{"compound": "Ca₃MgO₄", "space_group": "Cmmm", "method": "r2SCAN meta-GGA", "electron density of states mass [m_e]": 0.69, "effective density of conduction states at 300 K [per cm³]": 1.5e+19, "distance to the next conduction band [eV]": 0.21, "hole mass [m_e]": 1.5, "hole density of states mass [m_e]": 2.9, "effective density of valence states at 300 K [per cm³]": 1.2e+20}
{"compound": "La2Pd6B", "space_group": "R-3m", "method": "r2SCAN meta-GGA", "remark": "metallic, and in good metals electrons carry most of the heat", "bulk over shear modulus": 4.16, "longitudinal sound speed [km/s]": 4.09, "transverse sound speed [km/s]": 1.75, "mean sound speed [km/s]": 1.97, "Debye temperature [K]": 226, "minimum lattice thermal conductivity [W/(m K)]": 0.63}
{"compound": "BaSrCrSnO₆", "space_group": "F4̄3m", "method": "r2SCAN+U", "density [g/cm³]": 6.45}
{"compound": "Ca4Ni3Ga", "space_group": "Pmm2", "method": "r2SCAN meta-GGA", "elastic constant (C44) [GPa]": 30.3, "elastic constant (C55) [GPa]": 19.7, "elastic constant (C66) [GPa]": 22.1}
{"compound": "La₂MnAl₃", "space_group": "P6₃/mmc", "method": "r2SCAN meta-GGA", "largest spin moment within a sphere [μB]": 3.94, "best other order less best altermagnet [meV per magnetic atom]": -115}
{"compound": "MgNiGa6", "space_group": "R-3m", "method": "r2SCAN meta-GGA", "colour CIELAB (L*)": 87, "colour CIELAB (a*)": -4, "colour CIELAB (b*)": 0.00, "colour CIELAB (C*)": 4}
{"compound": "C₂H₆N₂O", "space_group": "P2₁2₁2₁", "method": "r2SCAN+rVV10", "electrons per atom (filled shells, C 2p)": 2.4, "band centre from the valence band top (filled shells, C 2p) [eV]": -5.13, "electrons per atom (filled shells, H 1s)": 0.6, "band centre from the valence band top (filled shells, H 1s) [eV]": -5.79, "electrons per atom (filled shells, O 2p)": 4.8, "band centre from the valence band top (filled shells, O 2p) [eV]": -2.65}
{"compound": "La₂Ir₅Zn₅", "space_group": "Pmmm", "method": "r2SCAN meta-GGA", "elastic constant (C11) [GPa]": 272, "elastic constant (C12) [GPa]": 118, "elastic constant (C13) [GPa]": 93.5, "elastic constant (C22) [GPa]": 260, "elastic constant (C23) [GPa]": 103, "elastic constant (C33) [GPa]": 254}
{"compound": "SrLaAuTeSe2", "space_group": "Cmcm", "method": "r2SCAN+rVV10", "mean Bader charge (Sr) [e]": 1.52, "mean Bader charge (La) [e]": 1.80, "mean Bader charge (Au) [e]": -0.37, "mean Bader charge (Te) [e]": -0.81, "mean Bader charge (Se) [e]": -1.07}
{"compound": "Ag2Mn3S6", "space_group": "C2/m", "method": "r2SCAN meta-GGA", "mean Bader charge (Ag) [e]": 0.53, "mean Bader charge (Mn) [e]": 1.34, "mean Bader charge (S) [e]": -0.85}
{"compound": "K₂BiMoO₄(PO₄)", "space_group": "Ibca", "method": "r2SCAN shifted to the HSE06 gap + SOC", "refractive index at 589 nm (along a)": 1.87, "refractive index at 589 nm (along b)": 1.90, "refractive index at 589 nm (along c)": 1.87}
{"compound": "Zr₂MnSi₂", "space_group": "C2/m", "method": "r2SCAN meta-GGA", "elastic constant (C46) [GPa]": 0.9}
{"compound": "La₃SeI₇", "space_group": "P3m1", "method": "r2SCAN+rVV10", "formation energy [eV/atom]": -1.8}
{"compound": "Na₂TlVCl₆", "space_group": "P1", "method": "r2SCAN+U+rVV10", "hole mass (at 7° from [10−1]) [m_e]": 1.7, "hole mass (at 9° from b) [m_e]": 2.7, "hole mass (at 10° from [1−11]) [m_e]": 16}
{"compound": "Sc₆Sn₂CO", "space_group": "Fm3̄m", "method": "r2SCAN meta-GGA", "shear modulus [GPa]": 73.8, "Young's modulus [GPa]": 180, "Poisson ratio": 0.22, "density [g/cm³]": 4.95, "hydrostatic bulk modulus [GPa]": 106, "universal anisotropy index": 0.00}
{"compound": "Pd₅AgAs", "space_group": "P4/mmm", "method": "r2SCAN meta-GGA", "formation energy [eV/atom]": -0.2}